Calculated properties

AlB3N4 [Imm2] (at 4 GPa) was studied in r2SCAN meta-GGA, where its electron effective mass m* equals 0.54 mₑ.
Within LDA (VWN), titania (TiO2) [I41/amd, tetragonal] (on the lattice of HfO2) is found to have an electron effective mass m* of 0.72 mₑ. In the lab, unstrained TiO2 (anatase, I41/amd) shows an electron mass of 1 m_e (smallest effective mass, slightly oxygen-deficient).
LaO7Si2Y [C2, monoclinic] was studied in GGA-PBE, where its electron effective mass m* equals 0.56 mₑ.
Within r2SCAN meta-GGA, BaHf2O6Sr [I-42m, tetragonal] is found to have an electron effective mass m* of 0.64 mₑ.
Within GGA-PBEsol, O6Si2Zr [C222, orthorhombic] (-1.5% biaxial strain in the (100) plane) is found to have an electron effective mass m* of 0.58 mₑ.
Within MS2, I3NaPb [Pm-3m, cubic] is found to have an electron effective mass m* of 0.16 mₑ.
BGaP2 [P-4m2, tetragonal] was studied in PBE+D3(BJ) (remark: doubtful: the gap is so narrow that the bands may be inverted), where its electron effective mass m* equals 0.25 mₑ.
O9SnSr3Zr2 [Cmmm, orthorhombic] (at 12 GPa) was studied in revTPSS, where its electron effective mass m* equals 0.82 mₑ.
Within r2SCAN meta-GGA, zinc telluride (ZnTe) is found to have an electron effective mass m* of 0.11 mₑ. In experiments on it, the electron mass is 0.122 m_e (cubic).
Within GGA-PBEsol, BaTiO3 [Amm2] (-1.2% biaxial strain in the (001) plane) is found to have an electron effective mass m* of 0.66 mₑ. In experiments on BaTiO3 (P4mm), the electron mass is 6.5 m_e (n-type).
Within GGA-PBE, Mg2GeO4 [P-3m1] (-0.5% biaxial strain in the (0001) plane) is found to have an electron effective mass m* of 0.37 mₑ.
Within GGA-PBE, ilmenite CdTiO3 [R-3] is found to have an electron effective mass m* of 2.20 mₑ.
A 2D sheet of HfO2S3SeZr (-2% biaxial strain in its plane) was studied in GLLB-SC, where its electron effective mass m* equals 0.86 mₑ.
Within vdW-DF-C09, Mg4Se4SnTe [R3m, rhombohedral] is found to have an electron effective mass m* of 0.26 mₑ.
CdAl4O7 [C2/c] (+2.4% uniaxial strain along [100], other dimensions held) was studied in r2SCAN meta-GGA, where its electron effective mass m* equals 0.42 mₑ.
GeO6Si2 [C222, orthorhombic] (+1% uniaxial strain along [100]) was studied in GGA-PBEsol, where its electron effective mass m* equals 0.53 mₑ.
Al3InN4 [Cm] was studied in GGA-PBEsol, where its electron effective mass m* equals 0.24 mₑ.
Within DFT-LDA, I6Pb2Sn [P3m1, trigonal] (+1.5% biaxial strain in the (0001) plane) is found to have an electron effective mass m* of 0.33 mₑ.
Al2B3N6Sc [P31m, trigonal] was studied in LAK, where its electron effective mass m* equals 0.90 mₑ.
AlInO6Sc2 [R3, rhombohedral] (on the lattice of Sc2GaAlO6) was studied in GGA-PBEsol, where its electron effective mass m* equals 0.53 mₑ.
In2GeSiO7 [Cm] (+1.2% biaxial strain in the (001) plane) was studied in GGA-PBEsol, where its electron effective mass m* equals 0.29 mₑ.
Within GLLB-SC, Ba2F6Mg [P-3m1, trigonal] is found to have an electron effective mass m* of 0.56 mₑ.
LuO7Si2Y [C2, monoclinic] (-1.6% uniaxial strain along [001]) was studied in GGA-PBE, where its electron effective mass m* equals 0.52 mₑ.
Within rev-vdW-DF2, WMo3S4Se4 [Pm] (-1% biaxial strain in the (001) plane) (remark: doubtful) is found to have an electron effective mass m* of 0.55 mₑ.